adsorbed AlCl₃ on clean Pnma NiSi(010), with b the shortest cell edge, associative (non-dissociative) adsorption at 0.89 nm⁻² by r²SCAN+rVV10 (remark: not checked against measurements; the thin slab distorts; counts from the monomer, though the vapour can be largely dimers; the surface is metastable, as it has a lower form) -> binding energy to the surface (negative if bound) -2.25 eV
magnesium monoxide (MgO) [Fm3̄m], (V_O–Hᵢ) defect complex, charge +1, Oh symmetry, local vibrational mode: the only one, 3-fold degenerate by RPBE at r²SCAN's lattice (remark: the H fills the vacancy) -> harmonic vibrational wavenumber 1011 cm^-1
monolayer MoS2, after adsorbing 11.5 Cl per nm², 1.40 nm² cell by HSE06//r²SCAN+rVV10 (remark: a rebuilt layer, which a real surface needn't reach) -> ΔE_vac vs. the unmodified surface (referenced to the potential deep in the slab) 1.51 eV
free-standing (110) slab of monoclinic (P21/c) ZrO₂ with 8 cation layers, surface peroxide formed by adding 3 O to each face of the 39 Å² cell by r²SCAN+rVV10 (remark: not checked against measurements) -> eff. coordination no., cation layer 1 from the surface, avg. of both faces 6.4, eff. coordination no., cation layer 2 from the surface, avg. of both faces 7.5, eff. coordination no., cation layer 3 from the surface, avg. of both faces 6.6, eff. coordination no., cation layer 4 from the surface, avg. of both faces 6.7
*CHNH → *CNH + *H on CoSi₂(111) (Si-terminated) by harmonic transition-state theory on rev-vdW-DF2 (remark: this method missed its lab check on barriers; the barrier may be too low, as DFT didn't follow the whole path) -> log10 of the forward rate constant in s⁻¹ at 200 °C 1.3, log10 of the forward rate constant in s⁻¹ at 300 °C 3.4, log10 of the forward rate constant in s⁻¹ at 400 °C 4.9, log10 of the reverse rate constant in s⁻¹ at 300 °C, per site at unit coverages 4.5
TiN(100) slab with N/Ti termination and a CHC adsorbate layer, in-plane cell area 1.07 nm² by r²SCAN+rVV10//rev-vdW-DF2 (remark: not checked against measurements) -> mean reaction energy per adsorbate for forming the adlayer from CH₄(g) and H₂(g), at 0.9 nm⁻² 4.27 eV, mean reaction energy per adsorbate for forming the adlayer from CH₄(g) and H₂(g), at 3.7 nm⁻² 4.42 eV
gas-phase protolysis Ru(dmpd)2 + HCOOH → Ru(HCOO)(dmpd) + Hdmpd, Hdmpd: 2,4-dimethyl-1,3-pentadiene, dmpd: 2,4-dimethylpentadienyl by transition-state theory with Eckart tunneling on PW6B95-D3(BJ)//ωB97X-D3(BJ) (remark: the same calculation in ωB97M-V missed its lab check on rates; part of the path wasn't followed, so the barrier may be higher) -> log10 of the high-pressure-limit rate constant (cm³ molecule⁻¹ s⁻¹) at 100 °C -21.2, log10 of the high-pressure-limit rate constant (cm³ molecule⁻¹ s⁻¹) at 200 °C -19.9, log10 of the high-pressure-limit rate constant (cm³ molecule⁻¹ s⁻¹) at 300 °C -19.0, log10 of the high-pressure-limit rate constant (cm³ molecule⁻¹ s⁻¹) at 400 °C -18.4
hydroxylated (1̄11) face of monoclinic-phase HfO₂ bearing 2.3 terminal and 2.3 bridging OH groups per square nanometer, Si atom (bonded to 3 C and Cl) of intact adsorbed SiMe3Cl, surface concentration Γ = 0.76 nm⁻² by PBEsol ΔSCF on r²SCAN+rVV10 geometries (remark: its lab check passed, but had no case like this; at best metastable, as a reacted form is lower) -> EB(Si 2p3/2) (adsorbate-free surface E_vac = 0, calibrated to one experimental line) 106.68 eV
H₂ on Rh(111) by r²SCAN+rVV10//rev-vdW-DF2 (remark: the same calculation in rev-vdW-DF2 missed its lab check; the slab's lower magnetic state isn't used) -> ΔE_ads (negative for stable adsorption) -0.65 eV
dissociation of SiHBr₃* into SiHBr₂* and Br* on Si-terminated hexagonal MoSi₂(101̄1) by harmonic transition-state theory on RPBE//rev-vdW-DF2 (remark: the saddle is mainly another motion than the bond's breaking; further bonds break past the saddle; the reactant is unbound in this method, so this means little) -> log10 of the forward rate constant in s⁻¹ at 200 °C 6.5, log10 of the forward rate constant in s⁻¹ at 300 °C 7.5, log10 of the forward rate constant in s⁻¹ at 400 °C 8.3
a-Si₂N₂O with NH₂, OH and NH surface densities of 1.7, 3.4 and 3.4 nm⁻², reaction O-H* + MoCl5 → O-MoCl4* + HCl at a full inhibitor layer of (dimethylamino)trimethylsilane (bound by SiMe3(NMe2) + H* → SiC3H9* + C2H7N; 2.5 per nm²), less one molecule per cell,, A = 1.18 nm² per cell by r²SCAN+rVV10 (remark: an unconfirmed saddle; one patch of a glass that a learned potential made; the slab has a lower form) -> QTAIM charge of the reacting N atom at the transition state -2.09 e, QTAIM charge of the reacting O atom at the transition state -1.43 e, QTAIM charge of the reacting H atom at the transition state 0.61 e, QTAIM charge of the reacting Mo atom at the transition state 2.13 e, QTAIM charge of the reacting Cl atom at the transition state -0.65 e
6-cation-layer unsupported (112) slab of anatase TiO₂ (space group I41/amd), H₂O adsorbed on both faces, 4 per 29 Å² on each by one-shot HSE06 on r²SCAN+rVV10 orbitals and geometries (remark: not checked against measurements; these methods wrongly put other TiO2 phases below rutile) -> 0 K formation energy E_f relative to bulk rutile (P42/mnm) and H₂O(g) -295.1 meV per cation, ΔE_bulk of the parent crystal vs. rutile (P42/mnm) -90.5 meV per cation
P42/mnm SnO₂ containing 8.6×10²⁰ Si atoms/cm³ in place of 3.12% of the Sn atoms, neutral dopants arranged periodically, fixed undoped r2SCAN cell, without spin-orbit interaction by HSE06 on r²SCAN geometries (remark: not checked against measurements) -> electron–dopant scattering potential (rms matrix element × cell volume) for states 0.66 Å⁻¹ apart and 1.28 eV from the band edge 27 eV Å³
amorphous In-Ga-O with In:Ga = 1:1, O atom (bonded to 1 In and 2 Ga; 2.86 Å from the defect) at an O vacancy holding two H (charge 0; as two H on metals; the missing O was bonded to 1 In and 2 Ga; nearest metals Ga at 1.8 Å, In at 2.1 Å, Ga at 2.9 Å, Ga at 3.0 Å and Ga at 3.3 Å) by LAK on r²SCAN geometries (remark: such values missed their lab check; a learned potential made the glass; includes a lasting rearrangement of the glass) -> ¹⁷O quadrupole coupling constant (C_Q) 5.22 MHz
Si(100)-(2×1), with one OH and one H on each dimer, and every OH on the same side of the row, C atom (in a molecule with no bond to the surface; bonded to H and 2 O) of intact adsorbed HCOOH, coverage 0.85 per nm² by r²SCAN+rVV10 (remark: at best metastable, as a reacted form is lower) -> bond length d(C-H) 1.10 Å, shortest C–O bond length 1.22 Å, longest C–O bond 1.31 Å, perpendicular height above the outermost heavy atom of the adsorbate-free substrate 1.2 Å
O/Cu(110) with 22.3 O atoms nm⁻² adsorbed on the originally clean surface, surface area of 0.72 nm² per cell by r²SCAN+rVV10 (remark: a rebuilt layer, which a real surface needn't reach; r2SCAN+rVV10's magnetism here may be an artefact; this method missed its lab check on level shifts) -> electron work function 5.38 eV, ΔΦ relative to the unmodified surface 0.84 eV